Simulation summary

crystal	symmetry	case	functional	remark	result
UCuSb	P6_3/mmc	-	DFT-LDA	-	formation energy 0.00 eV per atom
Sc3SnO	Pm-3m	-	HSE06 hybrid DFT	-	calculated E_g 0.00 eV
InCr4NiSe8	F-43m	-	DFT (PBEsol)	doubtful	D(E) averaged from about 0.4 eV below to about 0.4 eV above E_F 0.411 states/eV per atom; electron spin polarization in an energy window around E_F 67.52 %; largest local magnetic moment (spin contribution) 2.838 μB
Ge2ZnO2Cl2	C2/m	-	r²SCAN+rVV10	doubtful: two programs disagree under rev-vdW-DF2	cell length a 11.74 angstrom
Ag2CdSiS2Se2	C2	-0.8% biaxial strain in the (001) plane	DFT (PBEsol)	-	orientationally averaged effective hole mass (harmonic average) 0.983 mₑ; median energy of optical transitions 4.619 eV; strain energy 0.640 meV per atom; average in-plane stress (σ_xx + σ_yy)/2 (tensile > 0) -0.501 GPa
beta-SnSe	-	+2% uniaxial strain along [001]	rev-vdW-DF2	-	strain energy 1.735 meV per atom; σ (uniaxial, tension positive) 1.055 GPa
TaW2Ru	Fm-3m	-	r2SCAN meta-GGA	-	ρ 17.02 g/cm3; mean nearest-neighbor separation 2.740 angstrom; cell length a 6.329 angstrom; mean distance between the ruthenium site and the 8 closest atoms 2.740 angstrom
Fe2Ir4Au3	C2/m	-	DFT (PBEsol)	-	calculated E_g 0.00 eV
HfAuCuIn	F-43m	on the lattice of HfPdCuIn	SevenNet-0 (machine-learned potential)	-	second-order elastic constant C11 168.3 GPa; second-order elastic constant C12 181.7 GPa; second-order elastic constant C44 22.01 GPa
TiFe2In	P4/mmm	-	r2SCAN meta-GGA	doubtful: it relaxed to a cell whose proportions differ from the given one's by over 8%; without LO-TO splitting	highest Γ-point phonon frequency 255 cm⁻¹
NpRh2Ge2	I4/mmm	-	BEEF-vdW	doubtful: the cell isn't fully relaxed	mean atomic volume 18.3 Å3/atom
SrCuCl4	I4/mcm	-	r2SCAN meta-GGA	-	largest local magnetic moment (spin contribution) 0.556 μB
Cd2Zn6SeSTe6	Cm	-	HSE06 hybrid DFT	-	formation energy -0.65 eV per atom
C16H8Br2As2O2	P2_1/c	-	HISS	doubtful: the cells may differ in a second way, such as a distortion that only some of them made, so their differences needn't come from the stated change	effective mass of electrons 2.33 mₑ
GaB3N2P2	-	ultrathin sheet, -1% uniaxial strain in its plane, at right angles to a shortest lattice vector	PET-OMat-S (machine-learned potential)	-	strain energy 1.257 meV per atom; 2D uniaxial stress σ (positive in tension) -1.998 N/m
Cd3ZnS2Te2	P3m1	-	Stillinger-Weber (force field)	-	minimum optical phonon frequency ω_min at the Γ point (imaginary modes negative) 44.00 cm⁻¹